Simulation summary

Compound  Symmetry  Functional  Result
YMg8Ag4  I4/mmm  DFT (r2SCAN)  interband ε2 (3 eV) 9.6; interband ε2 (5 eV) 2.8
Ba8AgAu2N  Cmmm  DFT (r2SCAN)  interband ε2 (3 eV) 3.4; interband ε2 (5 eV) 3.5
TiCu5Sn2  P4/mmm  DFT (r2SCAN)  interband ε2 (0.5 eV) 29; interband ε2 (0.75 eV) 24; interband ε2 (1 eV) 24; interband ε2 (1.25 eV) 29; interband ε2 (1.5 eV) 40; interband ε2 (2 eV) 26
PtCu3Zn  C2/m  DFT (r2SCAN)  interband ε2 (0.5 eV) 85; interband ε2 (0.75 eV) 48; interband ε2 (1 eV) 23; interband ε2 (1.25 eV) 13; interband ε2 (1.5 eV) 12; interband ε2 (2 eV) 12